crystal	functional	remark	result
CuTe deposited on β-Ga₂O₃(001)	r2SCAN with HSE06 band edges	this method failed its lab check	E_c − E_F at the interface 1.19 eV; E_F − E_v at the interface 2.99 eV
BeAu deposited on SiGe(001)	r2SCAN with HSE06 band edges	this method failed its lab check	E_c − E_F at the interface 0.83 eV; E_F − E_v at the interface 0.20 eV
V3Sn on GaAs(001)	r2SCAN with HSE06 band edges	this method failed its lab check	E_c − E_F at the interface 0.74 eV; E_F − E_v at the interface 0.49 eV
a-P₀.₆Mg₀.₄O₁.₉ on top of 4H-SiC	r2SCAN with hybrid band edges	a learned potential made the glass; this method failed a lab check: barrier for electrons	band offset CBM(P₀.₆Mg₀.₄O₁.₉) − CBM(4H-SiC) 3.59 eV
Ir(111) coating on Sr-terminated SrZrO₃(101) (orthorhombic perovskite type)	r2SCAN+rVV10 with HSE06 band edges	-	E_c − E_F at the interface 2.32 eV
TiC deposited on ZnO(101̄0)	r2SCAN with HSE06 band edges	this method failed its lab check	E_c − E_F at the interface -0.36 eV; E_F − E_v at the interface 2.86 eV
YSi deposited on Ge(111)	r2SCAN with HSE06 band edges	-	E_c − E_F at the interface 0.43 eV; E_F − E_v at the interface 0.22 eV
Fm-3m Ag(110) on C2/c LiTa3O8(110)	r2SCAN+rVV10 with HSE06 band edges	this method failed a lab check: a barrier's change between two metals on one substrate	E_c − E_F at the interface 0.20 eV; E_F − E_v at the interface 4.71 eV